Computed values

Ge2Sn2SeSTe2 (Pm, #6) by DFT-r2SCAN (remark: doubtful: it includes the strain energy of another functional's geometry) => mixing enthalpy with respect to R3m GeSnSTe and R3m GeSnSeTe 0.413 meV/atom
PdSeI2 (P-1, #2), (010) slab, slab thickness = 12.7 Å by DFT-r2SCAN => electron work function 5.70 eV
MnCu6O8 (I4/mmm, #139), lithium replacing copper, 1 in every 12 substituted by DFT-r2SCAN => ΔE_sub -2.34 eV
GaSF (R3m), sheet, 2 layers by TASK => calculated band gap 1.62 eV
BiAgBa (P4/nmm, #129), (100) slab, slab thickness = 5.0 Å by SevenNet-0 (machine-learned potential) => E_surf 0.37 J m⁻²
TiIn2CaO6 (R3, #146), mercury replacing indium (site 2 of 2), 1 in every 14 substituted by DFT-HSE06 (remark: doubtful: the cell's symmetry or starting geometry may have kept it from a lower structure) => calculated widest DOS gap near the Fermi level E_F 3.039 eV, calculated occupied-unoccupied gap 0.655 eV
LaPTe (Pnma, #62), (010) slab, slab thickness = 8.0 Å by HSEsol (remark: doubtful: it includes the strain energy of another functional's geometry) => E_surf 0.80 J m⁻²
W6Ti (R-3m, #166), neutral titanium vacancy, cell size N_atoms = 28 by vdW-DF3-opt2 => DOS near E_F (about ±0.4 eV) 0.576 states/eV per atom
ZnRh4Ge2 (P4/mmm, #123), neutral rhodium vacancy, pure-element reservoirs, 28-atom supercell by PET-OMat-S (machine-learned potential) => formation energy E_f 1.31 eV
MoTi4Si3 (Cmmm, #65), neutral titanium vacancy, cell size N_atoms = 32 by DFT-PBEsol => DOS near E_F (about ±0.4 eV) 0.731 states/eV per atom
WHf2Si2 (P4/mbm, #127) by DFT-HSE06 (remark: doubtful: it includes the strain energy of another functional's geometry) => enthalpy of formation -0.77 eV atom⁻¹
Mg2Rh2Zn (P4/mbm), (101) surface, 13.2 Å film by BEEF-vdW => electron work function 4.08 eV
Ca2N2I (C2/c), (010) surface, 8.1 Å film by HSEsol (remark: doubtful: this k-mesh is coarse for a metal) => ionisation energy 3.55 eV
ZnRhZrMg (F-43m, #216), (110) slab, slab thickness = 9.1 Å by DFT-r2SCAN => electron work function 3.81 eV
NbTiCN (C2/m, #12) by DFT-r2SCAN => a 9.773 angstrom, unit-cell edge length b 4.368 angstrom, c 8.752 angstrom
ZrLi2Na2O4 (C2/m, #12), neutral native lithium interstitial, cell size N_atoms = 27 by N12-SX (remark: doubtful: the moment doesn't fit the electron count, so bands are partly filled on this k-mesh) => calculated widest DOS gap near the Fermi level E_F 3.785 eV, calculated occupied-unoccupied gap 0.157 eV, total magnetization of the cell 0.802 Bohr magnetons, highest spin magnetic moment among all atomic sites 0.040 Bohr magnetons
Mo2CrCN2 (P-6m2, #187), (11-20) slab, slab thickness = 4.2 Å by DFT-r2SCAN => E_surf 2.86 J m⁻²
Cd2SiO4 (Fddd), neutral Cd-on-Si antisite, 28-atom cell by rev-vdW-DF2 => total magnetization of the cell 1.995 Bohr magnetons, highest spin magnetic moment among all atomic sites 0.251 Bohr magnetons
InSc3O2 (Pmmn, #59), neutral antisite indium on the scandium sublattice (12-fold site), pure-element reservoirs, 24-atom supercell by r2SCAN+rVV10 => formation energy E_f 2.67 eV
NbGe2 (P3212, #153), tungsten replacing niobium, 1 in every 9 substituted by DFT-HSE06 => DOS near E_F (about ±0.4 eV) 0.285 states/eV per atom
Al2Ir3Mn (P-3m1, #164), (10-10) slab, slab thickness = 3.7 Å by DFT-PBEsol => electron work function 4.71 eV
TaSiGe2 (P-4m2, #115) by DFT-HSE06 => DOS near E_F (about ±0.4 eV) 0.574 states/eV per atom
Ta3Sr4NaO12 (Im-3m, #229) by r2SCAN+rVV10 => m_e* 0.75 m_0
Mn3Zn2Ga2 (C2/m), (100) surface, 9.0 Å film by DFT-HSE06 => net spin moment 1.55 μB per atom
Ta2Ba4O9 (P63/m, #176), rhenium replacing tantalum, 1 in every 4 substituted by rMS-RPBEl (remark: doubtful: it includes the strain energy of another functional's geometry) => ΔE_sub 6.08 eV
Cd7SnS2Se6 (Cm), neutral Se vacancy (site 6 of 6), 32-atom cell, from the pure elements by DFT-HSE06 (remark: doubtful: it includes the strain energy of another functional's geometry) => formation energy E_f 2.61 eV
Ru2ZrBa3O9 (P63/mmc, #194), tin replacing ruthenium, 1 in every 4 substituted by DFT-PBEsol => ΔE_sub -1.10 eV
ZrPd2O6 (P-31m), Ir substituting for Pd, 1 in 6 by DFT-HSE06 => calculated occupied-unoccupied gap 1.121 eV, total magnetization of the cell 1 Bohr magnetons, highest spin magnetic moment among all atomic sites 0.706 Bohr magnetons
AlY3C3 (Pmma, #51), boron replacing carbon (next to 1 Al), 1 in every 12 substituted by DFT-r2SCAN => DOS near E_F (about ±0.4 eV) 0.303 states/eV per atom
SnRh (P63/mmc, #194), (10-10) slab, slab thickness = 10.1 Å by DFT (LDA) (remark: doubtful: it includes the strain energy of another functional's geometry) => E_surf 1.34 J m⁻²
MnFe2Ni (P3m1), neutral Mn vacancy, 36-atom cell by DFT-r2SCAN (remark: doubtful: the cells may differ in a second way, such as a distortion that only some of them made, so their differences needn't come from the stated change) => average outward relaxation of the first-neighbor shell around the defect -0.017 angstrom, maximum atomic displacement in the host lattice 0.119 angstrom
RhNb8 (I4/mmm, #139), neutral niobium vacancy (next to 13 Nb and 1 Rh), 27-atom supercell, Rh-rich conditions by DFT-PBEsol => formation energy E_f 3.10 eV